Computed values

[RPBE//rev-vdW-DF2] CH2C* → CHC* + H* on Ir(100): energy barrier for the surface reaction from the adsorbed initial state = 0.50 eV
[B3LYP-D4/C-PCM with no outer waters] aqueous [Ru(C2H6NO)(C2H7NO)(H2O)2]²⁺, octahedral, doublet, ligand bound by 1 alcohol O, 1 alcohol OH and 2 amine N, protonated at coordinated alcohol O; ligand, in any protonation state: ethanolamine: harmonic wavenumber of the highest-frequency mode = 3808 1/cm
[harmonic transition-state theory on optB88-vdW//rev-vdW-DF2] the reaction HCOOH* → COOH* + H* on Mo(321) precovered with 1.2 C6H6 per nm², 1.67 nm² cell (remark: the same calculation in rev-vdW-DF2 missed its lab check on clean surfaces' barriers; any barrier to entering the layer is left out): base-10 logarithm of the reaction probability per incident gas molecule at 300 °C, if not blocked by the layer = 0.0
[binary-encounter-Bethe (BEB) theory on G0W0 levels//ωB97X-D3(BJ)] gaseous BCl2(NMe2), name: dichloro(dimethylamino)borane (remark: not checked against measurements): Maxwellian electron-impact ionization rate coefficient at T_e = 2 eV = 3e-16 m³/s, Maxwellian electron-impact ionization rate coefficient at T_e = 3 eV = 2.8e-15 m³/s, Maxwellian electron-impact ionization rate coefficient at T_e = 5 eV = 2e-14 m³/s, Maxwellian electron-impact ionization rate coefficient at T_e = 10 eV = 1.1e-13 m³/s
[HSE06 ΔSCF on r²SCAN+rVV10 geometries] HfO2(001) (monoclinic, clean surface), C atom (in C6H15O3Si; bonded to 2 H, O and C; C-O 1.49 Å, C-C 1.50 Å) of reacted Si(OEt)4 (split into C6H15O3Si (on Hf and O) and C2H5O (on Hf)), areal coverage of 0.95 per square nanometer (remark: its lab check passed, but had no case like this; the surface is metastable, as it has a lower form; other products may be lower): binding energy E_b of the carbon 1s level with respect to the vacuum level of the surface without adsorbates (calibrated to one measured line) = 293.02 eV
[r²SCAN+rVV10] M-phase (P21/c) HfO2 (001) film with 6 layers of metal ions and vacuum on both sides, 2×1 cell, bare, 2 Sc and 1 V_O per 53 Å² cell with Sc substituted for Hf, dopants in the middle layers (remark: not checked against measurements): E_sol(Sc), bixbyite Sc2O3 consumed, monoclinic HfO2 released = 0.811 eV per Sc, magnitude of the dopant-induced change in the vacuum potential step across the slab = 0.48 eV
[r²SCAN+rVV10] adsorbed Hf monomer at a type-B step (triangular microfacet) on Ru(0001) (remark: this method missed its lab check on barriers; the slab's magnetism may be an artefact): diffusion barrier for hopping along the lower step edge = 0.390 eV, Ehrlich–Schwoebel barrier for hopping (step-descent saddle energy minus terrace saddle energy) = 0.978 eV
[HSE06 ΔSCF] a-SiO2/a-InGaZnO4 stack (model 2), O atom (bonded to 2 Si at 1.64 to 1.65 Å with an angle of 113°; 3.2 Å from the defect's centre; 5.2 Å into the amorphous SiO2 from the interface) at an O vacancy with added H (charge +1; 5.7 Å into the amorphous SiO2 from the interface) in a stack (remark: atoms' shifts narrowly missed their lab check; one small model of the interface): change in the same atom's O 1s binding energy on introducing the defect = 0.79 eV